Simulation summary

Formula & Space group & Theory & K$_0$ [GPa] \\
\hline
NiV$_2$Si$_2$ & P4/mbm & DFT (PBEsol) & 199 \\
CdZr$_2$Sc$_2$ & I4/mmm & DFT (PBEsol) & 79 \\
HfPtSi & Pnma & r2SCAN meta-GGA & 208 \\
RhCsFrF$_5$ & Pmmm & HSEsol & 27 \\
La4Ga4SeS & C2/m & SevenNet-l3i5 (machine-learned potential) & 58 \\
Ga$_2$ZrMg & P4/mmm & r2SCAN meta-GGA & 93 \\
Al$_8$Ta$_3$Y & R3m & MACE-MPA-0 (machine-learned potential) & 156 \\
Al6N5As & P31m & DFT (PBEsol) & 166 \\
SrLaSi2 & Cmcm & PET-OMAD-S (machine-learned potential) & 49 \\
Zn6TiO8 & Fm-3m & PBEsol+U & 159 \\
Rb2K2BeAsP & R3m & PET-OMAD-S (machine-learned potential) & 17 \\
Ca$_4$CsP$_2$As & P4/mmm & PET-MAD-S 1.6 (machine-learned potential) & 19 \\
ordered Al$_{0.5}$Ga$_{0.5}$Te$_{0.25}$Se$_{0.5}$S$_{0.25}$ & Pm & rVV10 & 29 \\
Al$_2$MgSe$_4$ & P$\bar{4}$2m & PET-OMat-S+D3(BJ) (machine-learned potential) & 44 \\
CuNa$_4$CsO$_2$Se & P4/mmm & MACE-MPA-0 (machine-learned potential) & 34 \\
TiHfOS & R3m & MACE-MPA-0 (machine-learned potential) & 161 \\
RhLa$_2$ & R$\bar{3}$m & PET-MAD-S 1.6 (machine-learned potential) & 38 \\
HfMgSe$_3$ & R$\bar{3}$ & PET-OMat-S (machine-learned potential) & 60 \\
ordered Ga$_{0.75}$Al$_{0.25}$P$_{0.25}$Sb$_{0.75}$ & Cm & DFT (PBEsol) & 58 \\
LiAgAl2S4 & I-42m & PET-OMat-S (machine-learned potential) & 56 \\
ordered Cs$_{0.5}$K$_{0.5}$CdCl$_2$Br & I4/mmm & DFT (PBEsol) & 33 \\
GaSrP & P3m1 & DFT (PBEsol) & 47 \\
SnAl$_2$Pd$_9$ & P$\bar{3}$m1 & DFT (PBEsol) & 187 \\
Cs2LaBiTe4 & P2/m & DFT (PBEsol) & 27 \\
GaPt$_6$Nb & P4/mmm & MACE-MPA-0 (machine-learned potential) & 233 \\
CuInLa$_2$Si$_2$ & P$\bar{6}$m2 & MACE-MPA-0 (machine-learned potential) & 67 \\
Al$_2$Ga$_3$Lu & P$\bar{3}$m1 & MACE-MPA-0 (machine-learned potential) & 69 \\
TiAs$_2$O$_6$H$_2$ & P$\bar{3}$ & r²SCAN+D3(BJ) & 35 \\
OsKF$_6$ & R$\bar{3}$m & DFT (PBEsol) & 16 \\
SnPb$_4$Se$_5$ & C2/m & GFN1-xTB (tight binding) & 98 \\
MgBaPH & P6$_3$mc & DFT (PBEsol) & 46 \\
YLaO$_2$ & R$\bar{3}$m & DFT-LDA & 110 \\